BLYP gives cubic Ba2ZrTiO6 [Fm-3m] a volume of 14.4 Å3/atom.